DFT results

When the aqueous oxidation of the Ge-H bond of GeH(GeH3)2-H (a cluster model of germanium) by H2O2 with F⁻ (+3 explicit H2O, [preassociated etchant] = 1 M, one-step oxidation) is calculated with ωB97M-V/SMD//B3LYP-D4 (remark: this method missed its lab check; the change with temperature is unreliable; B3LYP-D4 and ωB97M-V disagree, so the saddle may be misplaced; probably too high, as this functional overestimates saddles with a long O-O bond; ωB97M-V's barriers for Ge and SiGe are far above those from measured etch rates), the Gibbs energy barrier at 80 °C (largest rise from the reactants or any minimum reached first) is 169.6 kJ/mol and the log10 of the Eyring rate per bond in s⁻¹ (80 °C, 1 mol/L of preassociated etchant) is -12.2. When the aqueous reaction of H<sub>3</sub>PO<sub>4</sub> with Si(NH<sub>2</sub>)<sub>2</sub>F–NH<sub>2</sub> (a molecular model of silicon nitride) to cleave the Si–N linkage (associative pathway, 3 additional explicit waters, etchant concentration 1 mol/L) is calculated with ωB97M-V/SMD//B3LYP-D4 (remark: this method missed its lab check; the change with temperature is unreliable; ωB97M-V's Si-N barriers are far below those from measured etch rates), the Gibbs energy barrier at 80 °C (largest rise from the reactants or any minimum reached first) is 40.0 kJ/mol, the log10 of the Eyring rate per bond in s⁻¹ (80 °C, 1 mol/L of etchant) is 6.9, the Gibbs energy barrier at 160 °C (largest rise from the reactants or any minimum reached first) is 39.1 kJ/mol and the log10 of the Eyring rate per bond in s⁻¹ (160 °C, 1 mol/L of etchant) is 8.2. We ran ωB97M-V/SMD//B3LYP-D4 on the reaction Si(OSiH<sub>3</sub>)(OH)<sub>2</sub>-OSiH<sub>3</sub> + HF + CH3COOH (aq, Si-O cleavage, SiO<sub>2</sub> cluster model) (reactants plus 3 explicit H2O, preformed etchant complex conc. 1 M, associative mechanism) (remark: this method missed its lab check; the change with temperature is unreliable) and found that its Gibbs energy barrier at 80 °C (largest rise from the reactants or any minimum reached first) is 67.1 kJ/mol and its log10 of the Eyring rate per bond in s⁻¹ (80 °C, 1 mol/L of preassociated etchant) is 2.9. We ran ωB97M-V/SMD//B3LYP-D4 on the aqueous cleavage of the Si-N bond of Si(NHSiH3)(OSiH3)(OH)-NHSiH3 (a cluster model of silicon oxynitride) by water (helped by H3PO4) (3 further explicit waters, etchant at 1 mol/L, associative path) (remark: this method missed its lab check; the change with temperature is unreliable; ωB97M-V's Si-N barriers are far below those from measured etch rates) and found that its Gibbs energy barrier at 80 °C (largest rise from the reactants or any minimum reached first) is 63.6 kJ/mol, its log10 of the Eyring rate per bond in s⁻¹ (80 °C, 1 mol/L of etchant) is 3.5, its Gibbs energy barrier at 160 °C (largest rise from the reactants or any minimum reached first) is 81.7 kJ/mol and its log10 of the Eyring rate per bond in s⁻¹ (160 °C, 1 mol/L of etchant) is 3.1. We ran ωB97M-V/SMD//B3LYP-D4 on the aqueous cleavage of the Sn-O bond of Sn(OH)3-OSn(OH)3 (a cluster model of SnO2) by acid hydrolysis with H3O⁺ (2 further explicit waters, etchant at 1 mol/L, hydrolysis) (remark: this method missed its lab check; the change with temperature is unreliable; the metal has fewer neighbors than in many solids, so may react far more easily than its film; the metal may hold too few waters; ωB97M-V's barriers on metals are below measured ones; forms with a further bridge, which can be much lower, were left out) and found that its Gibbs energy barrier at 80 °C (largest rise from the reactants or any minimum reached first) is 56.2 kJ/mol, its log10 of the Eyring rate per bond in s⁻¹ (80 °C, 1 mol/L of etchant) is 4.6, its Gibbs energy barrier at 160 °C (largest rise from the reactants or any minimum reached first) is 58.1 kJ/mol and its log10 of the Eyring rate per bond in s⁻¹ (160 °C, 1 mol/L of etchant) is 6.0. We ran ωB97M-V/SMD//B3LYP-D4 on the aqueous oxidation of the Si-Si bond of SiH(OH)-Si on an edge of a ten-atom cage cut from silicon and capped with H, as on a (100) face (a cluster model of silicon) by peracetic acid (with 3 extra water molecules treated explicitly, 1 mol L⁻¹ etchant, oxidation via a multistep mechanism) (remark: this method missed its lab check; the change with temperature is unreliable; a lower path may exist) and found that its Gibbs energy barrier at 80 °C (largest rise from the reactants or any minimum reached first) is 89.0 kJ/mol and its log10 of the Eyring rate per bond in s⁻¹ (80 °C, 1 mol/L of etchant) is -0.3. We ran ωB97M-V/SMD//B3LYP-D4 on the aqueous etch step in which H2O, aided by ethylenediamine (en), breaks the Si-O bond of the SiO<sub>2</sub> model cluster Si(OH)<sub>3</sub>-OSi(OH)<sub>3</sub> (associative pathway, 3 additional explicit waters, etchant concentration 1 mol/L) (remark: this method missed its lab check; the change with temperature is unreliable) and found that its Gibbs energy barrier at 80 °C (largest rise from the reactants or any minimum reached first) is 53.2 kJ/mol and its log10 of the Eyring rate per bond in s⁻¹ (80 °C, 1 mol/L of etchant) is 5.0. We ran ωB97M-V/SMD//B3LYP-D4 on the aqueous cleavage of the Si-N bond of Si(OPO(OH)2)(OH)2-NHSiH3 (a cluster model of nitride in phosphoric acid) by acid hydrolysis with H3O⁺ (associative pathway, 3 additional explicit waters, etchant concentration 1 mol/L) (remark: this method missed its lab check; the change with temperature is unreliable; ωB97M-V's Si-N barriers are far below those from measured etch rates) and found that its Gibbs energy barrier at 80 °C (largest rise from the reactants or any minimum reached first) is 35.0 kJ/mol, its log10 of the Eyring rate per bond in s⁻¹ (80 °C, 1 mol/L of etchant) is 7.7, its Gibbs energy barrier at 160 °C (largest rise from the reactants or any minimum reached first) is 52.6 kJ/mol and its log10 of the Eyring rate per bond in s⁻¹ (160 °C, 1 mol/L of etchant) is 6.6. We ran ωB97M-V/SMD//B3LYP-D4 on the aqueous cleavage of the Si-N bond of SiF3-N(SiH3)2 (a cluster model of silicon nitride) by H2PO4⁻ (3 further explicit waters, etchant at 1 mol/L, associative path) (remark: this method missed its lab check; the change with temperature is unreliable; another path, with a much lower barrier, may be taken instead; ωB97M-V's Si-N barriers are far below those from measured etch rates) and found that its Gibbs energy barrier at 80 °C (largest rise from the reactants or any minimum reached first) is 45.5 kJ/mol, its log10 of the Eyring rate per bond in s⁻¹ (80 °C, 1 mol/L of etchant) is 6.1, its Gibbs energy barrier at 160 °C (largest rise from the reactants or any minimum reached first) is 62.3 kJ/mol and its log10 of the Eyring rate per bond in s⁻¹ (160 °C, 1 mol/L of etchant) is 5.4. When the aqueous oxidation of the Si-H bond of Si(OSiH3)(SiH3)(OH)-H (a cluster model of silicon with oxygen) by HO2⁻ (with 3 extra water molecules treated explicitly, 1 mol L⁻¹ etchant, oxidation via a multistep mechanism) is calculated with ωB97M-V/SMD//B3LYP-D4 (remark: this method missed its lab check; the change with temperature is unreliable; probably too high, as this functional overestimates saddles with a long O-O bond), the Gibbs energy barrier at 80 °C (largest rise from the reactants or any minimum reached first) is 60.3 kJ/mol and the log10 of the Eyring rate per bond in s⁻¹ (80 °C, 1 mol/L of etchant) is 3.9. When H<sub>3</sub>O⁺-mediated Si–C bond hydrolysis in SiF<sub>3</sub>–CH<sub>3</sub> (low-k SiCOH cluster model) in aqueous solution (associative pathway, 6 additional explicit waters, etchant concentration 1 mol/L) is calculated with ωB97M-V/SMD//B3LYP-D4 (remark: this method missed its lab check; the change with temperature is unreliable; probably too high, as the hydronium must stay beside the bond), the Gibbs energy barrier at 80 °C (largest rise from the reactants or any minimum reached first) is 168.0 kJ/mol, the log10 of the Eyring rate per bond in s⁻¹ (80 °C, 1 mol/L of etchant) is -12.0, the Gibbs energy barrier at 160 °C (largest rise from the reactants or any minimum reached first) is 184.3 kJ/mol and the log10 of the Eyring rate per bond in s⁻¹ (160 °C, 1 mol/L of etchant) is -9.3. When hydrolytic Si–N scission by the acid H<sub>3</sub>O⁺(aq) in a Si(OH)<sub>3</sub>-NHSiF<sub>3</sub> cluster representing silicon nitride (associative pathway, 3 additional explicit waters, etchant concentration 1 mol/L) is calculated with ωB97M-V/SMD//B3LYP-D4 (remark: this method missed its lab check; the change with temperature is unreliable; probably too high, as the hydronium must stay beside the bond; ωB97M-V's Si-N barriers are far below those from measured etch rates), the Gibbs energy barrier at 80 °C (largest rise from the reactants or any minimum reached first) is 91.6 kJ/mol, the log10 of the Eyring rate per bond in s⁻¹ (80 °C, 1 mol/L of etchant) is -0.7, the Gibbs energy barrier at 160 °C (largest rise from the reactants or any minimum reached first) is 106.9 kJ/mol and the log10 of the Eyring rate per bond in s⁻¹ (160 °C, 1 mol/L of etchant) is 0.1. We ran ωB97M-V/SMD//B3LYP-D4 on HCl-induced splitting of Sc(OH)F(H<sub>2</sub>O)-OSc(OH)<sub>2</sub>(H<sub>2</sub>O) (Sc<sub>2</sub>O<sub>3</sub> model cluster) at its Sc–O bond under aqueous conditions (microsolvated by 3 additional H2O, c(preassociated etchant) = 1 mol/L, entering ligand first adds to the metal center) (remark: this method missed its lab check; the change with temperature is unreliable; the metal has fewer neighbors than in many solids, so may react far more easily than its film; the metal may hold too few waters; ωB97M-V's barriers on metals are below measured ones; forms with a further bridge, which can be much lower, were left out) and found that its Gibbs energy barrier at 80 °C (largest rise from the reactants or any minimum reached first) is 63.1 kJ/mol and its log10 of the Eyring rate per bond in s⁻¹ (80 °C, 1 mol/L of preassociated etchant) is 3.5. We ran ωB97M-V/SMD//B3LYP-D4 on the aqueous cleavage of the Si-O bond of Si(OCH3)2(CH=CH2)-OCH3 by acid hydrolysis with H3O⁺ (associative pathway, 3 additional explicit waters, etchant concentration 1 mol/L) (remark: this method missed its lab check; the change with temperature is unreliable; probably too high, as the hydronium must stay beside the bond) and found that its Gibbs energy barrier at 80 °C (largest rise from the reactants or any minimum reached first) is 87.6 kJ/mol, its log10 of the Eyring rate per bond in s⁻¹ (80 °C, 1 mol/L of etchant) is -0.1, its Gibbs energy barrier at 160 °C (largest rise from the reactants or any minimum reached first) is 102.7 kJ/mol and its log10 of the Eyring rate per bond in s⁻¹ (160 °C, 1 mol/L of etchant) is 0.6. We ran ωB97M-V/SMD//B3LYP-D4 on Si–O bond cleavage in Si(OH)<sub>3</sub>-OSi(OH)<sub>3</sub> (a cluster model of SiO<sub>2</sub>) by F⁻ in aqueous solution (1 further explicit water, etchant at 1 mol/L, associative path) (remark: this method missed its lab check; the change with temperature is unreliable; with so few waters the separated reactants lie too high, so the etchant seems too reactive) and found that its Gibbs energy barrier at 80 °C (largest rise from the reactants or any minimum reached first) is 47.0 kJ/mol and its log10 of the Eyring rate per bond in s⁻¹ (80 °C, 1 mol/L of etchant) is 5.9. When Ge cluster model GeH(OH)<sub>2</sub>-GeH<sub>3</sub> undergoing Ge-Ge oxidation by HO<sub>2</sub>⁻ in water (with 3 extra water molecules treated explicitly, 1 mol L⁻¹ etchant, oxidation via a multistep mechanism) is calculated with ωB97M-V/SMD//B3LYP-D4 (remark: this method missed its lab check; the change with temperature is unreliable; probably too high, as this functional overestimates saddles with a long O-O bond; ωB97M-V's barriers for Ge and SiGe are far above those from measured etch rates), the Gibbs energy barrier at 80 °C (largest rise from the reactants or any minimum reached first) is 94.3 kJ/mol and the log10 of the Eyring rate per bond in s⁻¹ (80 °C, 1 mol/L of etchant) is -1.1.